HSE06 run on rhombohedral chromium nitride (Cr₃N₂) (space group R-3c, No. 167), (0001) facet, 7.1 Å slab (remark: doubtful: it includes the strain energy of another functional's geometry) finished: surface formation energy = 2.05 J/m2
mBEEF run on cubic cesium thallium ruthenium fluoride (Cs₂TlRuF₆) (space group Fm-3m, No. 225), (110) facet, 13.0 Å slab (remark: doubtful: it includes the strain energy of another functional's geometry) finished: surface formation energy = 0.10 J/m2
r²SCAN+rVV10 run on Ru2Ni3Cu2 (space group R-3m), (11-20) surface, 6.5 Å film (remark: doubtful: it includes the strain energy of another functional's geometry) finished: surface formation energy = 2.62 J/m2
PBEsol run on hexagonal Ti₂CSb(10-10) slab (space group P6₃/mmc, No. 194), 5.6 Å slab finished: surface formation energy = 2.40 J/m2
HSE06 run on tetragonal Ti-Rh-Pd compound Ti₅RhPd₄(101) slab (space group P4/mmm, No. 123), 8.4 Å slab (remark: doubtful: it includes the strain energy of another functional's geometry) finished: surface formation energy = 2.01 J/m2
r²SCAN run on orthorhombic scandium gallium aluminum nitride (Sc₃GaAlN₅) (space group Imm2, No. 44), (010) facet, 8.8 Å slab finished: surface formation energy = 1.13 J/m2
r²SCAN+D3(BJ) run on orthorhombic ordered Ba₀.₅Ca₁.₅Ge(010) slab (space group Pmc2₁, No. 26), 9.0 Å slab finished: surface formation energy = 0.80 J/m2
HISS run on Ba2HfSe4 (space group I4/mmm), (100) surface, 10.2 Å film (remark: doubtful: it includes the strain energy of another functional's geometry) finished: surface formation energy = 0.38 J/m2